1. (2×1)-reconstructed Si0.5Ge0.5(100) surface with every dimer atom capped by a single H, after adsorbing 6.5 × 10¹⁴ O atoms/cm², 1.23 nm² cell: r2SCAN+rVV10 (remark: a rebuilt layer, which a real surface needn't reach; from a provisional projection; one random arrangement of the alloy) mean ICOHP per O–Si bond for added O coordinated to 2 Si and lying more than 0.6 Å below at least one of them -8.49 eV, mean O–Si bond index ICOBI for added O located more than 0.6 Å below the topmost of its 2 bonded Si 0.76
2. amorphous In-Ga-Zn oxide (In:Ga:Zn = 1:3:2), O atom (bonded to 1 Ga and 2 Zn; to 1 Ga and 3 Zn without the defect; 3.72 Å from the defect) at interstitial H (charge -1; as H on metal; nearest metals Ga at 1.6 Å, Zn at 2.3 Å, Zn at 2.4 Å, Ga at 2.7 Å and Zn at 3.1 Å): DFT (r2SCAN) (remark: not checked against measurements; a learned potential made the glass; usually not the lowest form at this charge; without the cell's charged background, about 0.2 eV higher per unit of positive charge; with the core hole its sign may differ) ΔE_B(O 1s, initial state) with respect to the pristine-film O average -0.56 eV, initial-state ΔBE(O 1s) vs. the same atom without the defect -0.13 eV
3. (101)-oriented alpha-cristobalite SiO2 with 4.9 Q3 Si-OH surface sites per nm², loss peak (mostly the Si-O stretch of O bonded to Hf and Si) in the infrared difference spectrum (after less before, reacting groups only, field normal to the surface, 20 cm-1 line width) of the step Hf-O-H* + Zr(NMe2)4 → Hf-O-Zr(NMe2)3* + HNMe2 (earlier: HfCl4 binds at O-H and loses Cl as HCl, then H2O replaces the grafted group's Cl with OH, releasing HCl (three times)), 1.6 nm² cell: r2SCAN+rVV10 (remark: such values missed their lab check in r2SCAN+rVV10; the product may have lower forms) ν̃_harm 1055 1/cm
4. a-In–Ga–Zn–O with cation ratio In:Ga:Zn = 1:4:1, O atom (neighbours Ga at 1.86 Å (which has 4 O), Ga at 1.97 Å (5 O), In at 2.06 Å (5 O)), defect-free, quenched sample 3, 1 eV broadening, energy scale calibrated to ZnO's measured peak: r2SCAN with a full core hole (remark: such values missed their lab check; a learned potential made the glass) X-ray absorption onset E_onset at the O K edge (0.25 Mb criterion) 532.26 eV, O K-edge absorption centroid position in the 528–548 eV window 538.81 eV, O K-edge NEXAFS peak energy (sole peak) 536.1 eV
5. sapphire (Al2O3), Cl_O–Y_Al center, charge +2, spin 1/2, about C1 symmetry, nucleus: Cl with 3 Al at 2.15 to 2.25 Å and 1 Y at 2.55 Å, part of the defect, 6.12 Å from the atom with the most spin: PBEsol on HSE06 geometries Voronoi atomic spin population ρ 0.007 electrons
6. rock-salt MgO, Ga_Mg–Ga_Mg center, charge -1, spin 1/2, about C2h symmetry, nucleus: Mg with 6 O at 2.01 to 2.12 Å, 4.24 Å from the atom with the most spin, mean of 4 alike: DD-PBE0 on HSE06 geometries (remark: this charge is never the stable one; the isotropic part lacks core polarization) ²⁵Mg Fermi contact term a_iso -2.40 MHz, b(²⁵Mg) = (A∥ − a)/2 -0.22 MHz
7. zircon-type HfSiO4, F_O–Ti_Hf center, charge 0, spin 1/2, about Cs symmetry, nucleus: Si with 4 O at 1.63 to 1.64 Å, 3.58 Å from the atom with the most spin: PBEsol on HSE06 geometries Voronoi atomic spin population ρ 0.001 electrons
8. gaseous MoCl2(NCMe)2, name: bis(acetonitrile)dichloromolybdenum: r2SCAN-D4//ωB97X-D3(BJ) (remark: not checked against measurements) E(neutral) − E(anion) at the rearranged anion geometry 2.89 eV
9. ZrO2 in the tetragonal P42/nmc structure with In replacing 6.25% of the cations, charge-balanced by vacancies on 1.56% of the O sites, clamped to the polar phase's (111) plane at -2% biaxial strain, in its own lowest orientation, one quasi-random Zr30In2O63 cell: r2SCAN+rVV10 (remark: this method missed its lab check) relative energy with respect to the ferroelectric Pca2_1 film -9.4 meV per formula unit
10. non-crystalline In-Zn oxide of metal composition In:Zn = 1:5, Zn atom (bonded to 5 O; 2.55 Å from the defect) at interstitial H (charge +1; as a hydroxyl; nearest metals Zn at 2.4 Å, Zn at 2.5 Å, Zn at 2.5 Å, Zn at 2.6 Å and Zn at 2.6 Å): LAK on r2SCAN geometries (remark: such values missed their lab check; a learned potential made the glass; includes a lasting rearrangement of the glass) ⁶⁷Zn quadrupole coupling constant (C_Q) 22.8 MHz
11. amorphous InGaZnO4 (a-InGaZnO4), In atom (neighbours O at 2.04, 2.06, 2.13, 2.19 and 2.20 Å; nearest metal Ga at 2.85 Å; 7.24 Å from the defect) at an O vacancy holding one H (charge 0; as H on metal; the missing O was bonded to 1 In, 1 Ga and 2 Zn; nearest metals Zn at 2.0 Å, Zn at 2.0 Å, Ga at 2.5 Å, In at 2.6 Å and Ga at 3.3 Å): HSE06 on r2SCAN geometries (remark: not checked against measurements; a learned potential made the glass; this method's Ga and In couplings were 30 to 70% too small in two measured radicals; the isotropic part lacks core polarization; this form is never the stable one in HSE06) a_iso(¹¹⁵In) 52.6 MHz, principal value of A(¹¹⁵In) with the smallest magnitude 51.3 MHz, A_mid(¹¹⁵In) (hyperfine principal value of intermediate magnitude) 51.8 MHz, largest-magnitude principal value of the ¹¹⁵In hyperfine tensor 54.7 MHz
12. surface reaction CHCCHCHCHCC(ads) + O(ads) → CCCHCHCHCC(ads) + OH(ads) on Rh(100): harmonic transition-state theory on optB88-vdW//rev-vdW-DF2 (remark: the same calculation in rev-vdW-DF2 missed its lab check on barriers) log10 of the forward rate coefficient in s⁻¹ per surface site at 200 °C, for unit coverages of the reactants -0.4, log10 of the forward rate coefficient in s⁻¹ per surface site at 300 °C, for unit coverages of the reactants 1.9, log10 of the forward rate coefficient in s⁻¹ per surface site at 400 °C, for unit coverages of the reactants 3.5, base-10 logarithm of the per-site reverse rate constant in s⁻¹ at 300 °C and unit coverages 4.3